Simulation summary

r2SCAN gives the F–F complex, with each F sitting off-centre in its own Al vacancy, in aluminium (Fm3̄m) (periodic simulation cell of 108 sites) (remark: not checked against measurements; may include binding to the vacancy beside F; the two sharing one site, which wasn't tried, may be lower; the interaction reaches far, so further shells and periodic images may matter; only an order of magnitude, with no vibrational entropy) a log10 of the equilibrium association constant K = [XY]/([X][Y]) in dilute solution at 100 °C (pair and free-solute concentrations per host atom) of 14.0 and a log10 of the equilibrium association constant K = [XY]/([X][Y]) in dilute solution at 400 °C (pair and free-solute concentrations per host atom) of 7.3.
harmonic transition-state theory on r2SCAN+rVV10//rev-vdW-DF2 predicts that the surface reaction AlClI_ads → AlI_ads + Cl_ads on CoAl(110), Al/Co termination (remark: the same calculation in rev-vdW-DF2 missed its lab check on barriers; a bond is so stretched that an adsorbate may be little more than its pieces; the barrier may be far too high, as the path may not begin at the reactant's lowest pose; the slab's lower magnetic state isn't used) has a log10(k1/s⁻¹), forward step, T = 200 °C of 1.0, a log10(k1/s⁻¹), forward step, T = 300 °C of 3.0 and a log10(k1/s⁻¹), forward step, T = 400 °C of 4.4.
RPBE on rescaled r2SCAN geometries gives a substrate-free layer, 0.39 nm thick, parallel to the (001) plane of tungsten silicide (I4/mmm) (3-atomic-layer slab, both surfaces Si-terminated, unrelaxed spacing of 1.29 Å to the subsurface W layer, T = 300 K, transport along [010]) (remark: not checked against measurements; a lower magnetic state may have been missed) a conductance per unit width in the ballistic limit (Fermi energy shifted by -0.2 eV) of 7.41 G₀/nm, a conductance per unit width in the ballistic limit (Fermi energy shifted by -0.1 eV) of 7.89 G₀/nm, a conductance per unit width in the ballistic limit (Fermi energy shifted by +0.1 eV) of 7.45 G₀/nm and a conductance per unit width in the ballistic limit (Fermi energy shifted by +0.2 eV) of 7.94 G₀/nm.
PBEsol ΔSCF on r2SCAN+rVV10 geometries gives a surface O atom (bonded to 3 Mg, and to Mo of the adsorbate; level with the adsorbate-free surface's top heavy atom) beside the adsorbed product of the step O-H* + MoO2Cl2 → O-MoO2Cl* + HCl on hydroxylated MgO(111), with 13.1 bridging OH per nm² (coverage 1.09 per nm²) (remark: its lab check passed, but had no case like this; the product may have lower forms) an O 1s core-electron binding energy (CEBE) from the adsorbate-free substrate's vacuum level on a scale anchored to one measured line of 533.32 eV and a binding energy offset of the oxygen 1s photoemission peak from the substrate's own peak of 0.96 eV.
scalar-relativistic r2SCAN gives an isolated system of one neutral phosphorus atom and one neutral iodine atom (μ < 0 if I is δ−, lowest-energy electronic solution found) an electric dipole moment μ(r = 2 Å) of 1.34 D and an electric dipole moment μ(r = 2.2 Å) of 0.76 D.
r2SCAN predicts that vacancy-mediated migration of ruthenium in columbium carbide (Fm3̄m) (at a Nb lattice site with a paired Nb vacancy, rich limits bounded by the pure elements or by spontaneously forming vacancies, no competing compounds included) (remark: this method missed its lab check; diffusion in real samples may be far faster) has a diffusion activation energy at the equilibrium vacancy concentration under Nb-rich conditions of 7.14 eV and a diffusion activation energy at the equilibrium vacancy concentration under C-rich conditions of 7.08 eV.
scalar-relativistic ωB97M-V predicts that an isolated system of one neutral potassium atom and one neutral rhodium atom (head-on approach along the lowest potential curve found, at the stated c.m. energy) (remark: not checked against measurements) has a r_min(E = 1 eV) of 1.811 angstrom, a r_min(E = 3 eV) of 1.685 angstrom, a r_min(E = 10 eV) of 1.498 angstrom, a r_min(E = 30 eV) of 1.283 angstrom, a r_min(E = 100 eV) of 1.023 angstrom and a r_min(E = 300 eV) of 0.803 angstrom.
PBEsol ΔSCF on r2SCAN+rVV10 geometries gives a C atom (bonded to 3 H and C; one of 2 alike) of intact adsorbed acetone on bare Rh(111) slab (surface coverage 1.01 nm⁻²) (remark: not checked against measurements) a core-level C 1s binding-energy shift (relative to C bonded to 3 H and C in gaseous acetone, after adding the adsorbate-free surface's work function) of -1.96 eV.
r2SCAN predicts that an ordered alloy with N substituting for 1 of 16 C atoms in carbon (Fd3̄m) (neutral C₁₅N supercell, space group R3m, (111)[112̄] shear, all other stress components relaxed) (remark: the cell distorts with no load, and only one orientation of that was followed) has a shear-induced dilatation at 9.6% shear strain of -0.4 %.
HSE06 gives iridium at an interstitial site in monoclinic hafnium(IV) oxide (spin magnetic moments of 1 and 0 μB in charge states +2 and +1, respectively) (remark: such values missed their lab check) a PL FWHM (0 K, electron capture, initial charge +2) of 0.50 eV.
HSE06-D3(BJ)//r2SCAN+rVV10 gives the reaction Li* + F* + PMe3(g) → Li vacancy + LiF(PMe3)(g) at a top Li atom (originally bonded to 5 F) on (100) LiF surface (1.18 nm² slab cell) (remark: not checked against measurements) an overall ΔE per removed atom of 3.46 eV.
scalar-relativistic CCSD(T) gives an isolated system of one neutral potassium atom and one neutral tantalum atom (zero of energy at infinitely separated atoms, lowest electronic state obtained) (remark: not checked against measurements) an interaction energy at a separation of 0.45 Å of 2569.9 eV, an interaction energy at a separation of 0.5 Å of 1837.9 eV, an interaction energy at a separation of 0.6 Å of 1011.0 eV, an interaction energy at a separation of 0.7 Å of 596.9 eV, an interaction energy at a separation of 0.8 Å of 362.4 eV and an interaction energy at a separation of 0.9 Å of 225.2 eV.
r2SCAN+rVV10 predicts that an m-ZrO₂ (1̄11) slab in vacuum (P21/c, 2 cation layers) (after in-plane lattice relaxation, areas referred to the as-cut slab, bare surfaces) (remark: not checked against measurements) has a vertical distance from cation layer 1 to cation layer 2, counted from the surface and averaged over the upper and lower faces of 3.241 angstrom.
r2SCAN+rVV10 predicts that In-doped wurtzite GaN with In on 33.3% of cation sites ((0001) film, +3% epitaxial strain, one Ga₃₂In₁₆N₄₈ SQS supercell, single-domain state) (remark: not checked against measurements) has a piezoelectric stress coefficient e33 of 1.43 C/m², a piezoelectric stress coefficient e31 of -0.25 C/m², a piezoelectric stress coefficient e15 of -0.21 C/m² and a piezoelectric modulus e31,f of a laterally clamped film of -0.72 C/m².
r2SCAN on r2SCAN+rVV10 geometries predicts that the reaction Si-O + HF → Si-F + H-O of one molecule with one Si-O bond in a-MgSiO₃ (single typical site, bond length 1.7 Å, target Si coordination: 4 O, leaving O coordination: 2 Si and 1 Mg, angles to the bond at O: 110°, 111°) (remark: not checked against measurements; a learned potential made the glass; the search is unsure in glasses with a metal) has a ΔE(free molecule + empty glass → pre-reaction complex) of 1.41 eV.
ωB97X-D3(BJ) gives gaseous Se(OEt)⁺ (triplet, cation of: ethoxoselenium) a d(Se–O) of 1.667 angstrom.